Relaxed structures from a DFT study of the etch step (*Si)2SiBr2 + F(g) → (*Si)SiBr2F + *Si• (F• breaking the Si-Si back bond; once the site has reacted with 1 Br2) on Si(100)-(2×1), with one Br on each dimer atom

They can include metastable forms and reference structures, such as a clean host or a free molecule. Learned potentials proposed many of the starting structures, and made any amorphous part.

A slab (Br10FH16Si56, net moment 1 μB), relaxed in r2SCAN+rVV10 with the first 32 atoms held:
83
Lattice="10.8715 0 0 0 10.8715 0 0 0 25" pbc="T T F"
H 0.806 0.806 6.004
H 6.24 0.804 6
H 1.912 1.912 6.004
H 7.349 1.914 6
H 3.524 3.524 6.004
H 8.958 3.522 6
H 4.63 4.63 6.004
H 10.067 4.632 6
H 0.804 6.24 6
H 6.242 6.242 6.004
H 1.914 7.349 6
H 7.348 7.348 6.004
H 3.522 8.958 6
H 8.959 8.959 6.004
H 4.632 10.067 6
H 10.066 10.066 6.004
Si 0 0 6.927
Si 5.436 0 6.927
Si 2.718 2.718 6.927
Si 8.154 2.718 6.927
Si 0 5.436 6.927
Si 5.436 5.436 6.927
Si 2.718 8.154 6.927
Si 8.154 8.154 6.927
Si 4.077 1.359 8.286
Si 9.513 1.359 8.286
Si 1.359 4.077 8.286
Si 6.795 4.077 8.286
Si 4.077 6.795 8.286
Si 9.513 6.795 8.286
Si 1.359 9.513 8.286
Si 6.795 9.513 8.286
Si 2.741 0.002 9.628
Si 8.12 0.023 9.65
Si 5.446 2.697 9.635
Si 10.862 2.733 9.641
Si 8.171 5.425 9.634
Si 0.019 8.121 9.624
Si 2.701 5.461 9.656
Si 5.423 8.153 9.671
Si 1.377 1.369 10.941
Si 4.089 4.075 10.936
Si 9.491 9.468 10.895
Si 9.52 4.09 11.038
Si 6.788 6.741 10.984
Si 6.75 1.36 11.079
Si 1.358 6.817 11.077
Si 4.084 9.558 11.051
Si 0.022 10.795 12.177
Si 2.725 2.762 12.284
Si 5.471 5.319 12.34
Si 8.124 8.162 12.275
Si 8.158 2.724 12.403
Si 2.716 8.227 12.426
Si 5.386 0.031 12.528
Si 10.825 5.481 12.454
Si 9.526 1.203 13.532
Si 4.266 6.899 13.532
Si 1.3 3.994 13.67
Si 3.903 1.461 13.83
Si 9.406 6.852 13.751
Si 6.857 9.488 13.782
Si 1.27 9.571 13.756
Si 6.812 3.999 13.862
Si 0.285 2.22 14.772
Si 5.949 7.659 14.934
Si 8.72 10.382 14.921
Si 2.039 0.551 15.01
Si 7.63 5.934 15.005
Si 10.335 8.639 14.958
F 4.053 4.583 15.146
Si 5.488 2.51 15.244
Si 2.495 4.786 15.524
Br 5.697 0.387 16.056
Br 2.353 6.897 16.08
Br 9.948 3.287 16.334
Br 8.747 0.176 17.059
Br 5.427 8.12 17.063
Br 10.552 8.251 17.148
Br 2.35 10.841 17.139
Br 8.105 5.826 17.181
Br 5.668 3.415 17.283
Br 2.25 3.684 17.413

A slab (Br10FH16Si56, net moment 1 μB), relaxed in r2SCAN+rVV10 with the first 32 atoms held:
83
Lattice="10.8715 0 0 0 10.8715 0 0 0 25" pbc="T T F"
H 0.806 0.806 6.004
H 6.24 0.804 6
H 1.912 1.912 6.004
H 7.349 1.914 6
H 3.524 3.524 6.004
H 8.958 3.522 6
H 4.63 4.63 6.004
H 10.067 4.632 6
H 0.804 6.24 6
H 6.242 6.242 6.004
H 1.914 7.349 6
H 7.348 7.348 6.004
H 3.522 8.958 6
H 8.959 8.959 6.004
H 4.632 10.067 6
H 10.066 10.066 6.004
Si 0 0 6.927
Si 5.436 0 6.927
Si 2.718 2.718 6.927
Si 8.154 2.718 6.927
Si 0 5.436 6.927
Si 5.436 5.436 6.927
Si 2.718 8.154 6.927
Si 8.154 8.154 6.927
Si 4.077 1.359 8.286
Si 9.513 1.359 8.286
Si 1.359 4.077 8.286
Si 6.795 4.077 8.286
Si 4.077 6.795 8.286
Si 9.513 6.795 8.286
Si 1.359 9.513 8.286
Si 6.795 9.513 8.286
Si 8.137 0.011 9.64
Si 5.448 2.691 9.642
Si 10.865 2.734 9.643
Si 8.183 5.413 9.64
Si 2.688 5.458 9.64
Si 0.025 8.114 9.64
Si 5.416 8.177 9.634
Si 2.721 0.019 9.66
Si 4.066 4.08 10.917
Si 6.807 6.804 10.912
Si 9.517 9.49 10.913
Si 1.353 1.404 11.002
Si 4.071 9.527 11.041
Si 6.787 1.345 11.061
Si 9.538 4.068 11.061
Si 1.352 6.775 11.088
Si 5.433 5.436 12.202
Si 2.727 2.806 12.346
Si 8.155 8.153 12.26
Si 10.858 10.834 12.257
Si 8.184 2.684 12.421
Si 2.73 8.167 12.422
Si 10.861 5.414 12.51
Si 5.435 10.85 12.463
Si 6.792 4.158 13.602
Si 4.162 6.762 13.627
Si 9.492 1.189 13.719
Si 3.985 1.391 13.699
Si 9.435 6.844 13.746
Si 6.847 9.427 13.75
Si 1.289 9.531 13.73
Si 1.339 3.988 13.881
Si 2.2 0.468 14.93
Si 0.4 2.072 14.9
Si 5.338 2.884 14.87
Si 7.628 5.908 14.93
Si 5.934 7.608 14.901
Si 10.361 8.624 14.974
Si 8.639 10.272 15.015
Br 2.527 7.163 15.833
F 10.771 5.479 15.872
Si 1.472 5.177 15.967
Br 6.512 1.685 16.277
Br 4.324 4.281 16.285
Br 2.789 0.045 17.034
Br 10.527 2.323 16.982
Br 7.948 5.297 17.042
Br 5.508 8.143 17.026
Br 10.697 8.202 17.151
Br 8.332 10.377 17.241
Br 1.685 4.809 18.154

A slab (Br10FH16Si56), relaxed in r2SCAN+rVV10 with the first 32 atoms held:
83
Lattice="10.8715 0 0 0 10.8715 0 0 0 25" pbc="T T F"
H 0.806 0.806 6.004
H 6.24 0.804 6
H 1.912 1.912 6.004
H 7.349 1.914 6
H 3.524 3.524 6.004
H 8.958 3.522 6
H 4.63 4.63 6.004
H 10.067 4.632 6
H 0.804 6.24 6
H 6.242 6.242 6.004
H 1.914 7.349 6
H 7.348 7.348 6.004
H 3.522 8.958 6
H 8.959 8.959 6.004
H 4.632 10.067 6
H 10.066 10.066 6.004
Si 0 0 6.927
Si 5.436 0 6.927
Si 2.718 2.718 6.927
Si 8.154 2.718 6.927
Si 0 5.436 6.927
Si 5.436 5.436 6.927
Si 2.718 8.154 6.927
Si 8.154 8.154 6.927
Si 4.077 1.359 8.286
Si 9.513 1.359 8.286
Si 1.359 4.077 8.286
Si 6.795 4.077 8.286
Si 4.077 6.795 8.286
Si 9.513 6.795 8.286
Si 1.359 9.513 8.286
Si 6.795 9.513 8.286
Si 2.719 0.028 9.628
Si 8.126 0.019 9.632
Si 5.443 2.7 9.649
Si 10.863 2.74 9.635
Si 2.698 5.449 9.638
Si 0.03 8.107 9.635
Si 5.424 8.168 9.626
Si 8.17 5.417 9.662
Si 9.496 9.479 10.887
Si 1.344 1.386 10.973
Si 4.036 4.056 10.954
Si 6.741 6.77 10.967
Si 4.117 9.589 10.986
Si 6.793 1.366 11.069
Si 9.569 4.083 11.079
Si 1.383 6.778 11.084
Si 8.137 8.14 12.237
Si 10.832 10.841 12.214
Si 5.352 5.397 12.321
Si 2.761 8.252 12.312
Si 2.691 2.749 12.355
Si 8.196 2.703 12.418
Si 5.451 0.008 12.484
Si 0.062 5.406 12.539
Si 4.205 6.99 13.644
Si 1.313 9.558 13.631
Si 9.494 1.198 13.696
Si 3.972 1.384 13.744
Si 6.831 4.153 13.654
Si 9.468 6.844 13.677
Si 6.897 9.466 13.742
Si 1.347 3.918 13.923
Si 2.174 0.415 14.946
Si 0.374 2.026 14.921
Si 5.415 2.822 14.912
Si 7.696 5.95 14.915
Si 6.021 7.689 14.949
Si 10.423 8.606 14.863
Si 8.712 10.263 14.986
Br 2.554 6.919 15.295
Si 2.393 4.311 16.099
Br 4.73 4.673 16.356
Br 6.339 1.621 16.495
F 2.66 2.768 16.51
Br 10.449 2.416 16.975
Br 8.173 5.353 17.014
Br 10.866 7.972 16.958
Br 2.672 10.601 17
Br 5.48 8.157 17.064
Br 8.47 10.316 17.218
Br 1.659 5.096 18.038
